Compound	Space group	System	Functional	WF [eV]
BaLa₃	-	slab cut parallel to the (112̄0) plane, ca. 11 Å thick	HSE12s	2.6
Hf₂AlN MAX phase (112̄0)	P6₃/mmc, no. 194	7.9 Å thin film	optB86b-vdW	3.6